DFT results

Formula & Case & Functional & Remark & Electronic contribution to the reaction energy [eV] & Gibbs free energy of reaction at 200 °C and 1 bar partial pressure of each gas [eV] & Gibbs free energy of reaction at 300 °C and 1 bar partial pressure of each gas [eV] & Gibbs free energy of reaction at 400 °C and 1 bar partial pressure of each gas [eV] \\
\hline
reaction Ru(CH2CHCH2)2(cod)(g) + 6 HCHO(g) → Ru(s) + 7 C2H2(g) + 6 CO(g) + 10 H2(g) & cod: 1,5-cyclooctadiene & r2SCAN+rVV10//rev-vdW-DF2 & this method missed its lab check, putting depositions too far uphill & 20.89 & 7.16 & 4.82 & 2.45 \\
reaction Mo(N(CH3)2)4(g) → Mo(s) + 4 CH3NCH2(g) + 2 H2(g) & - & RPBE//rev-vdW-DF2 & this method missed its lab check, putting depositions too far uphill & 2.34 & -1.84 & -2.57 & -3.31 \\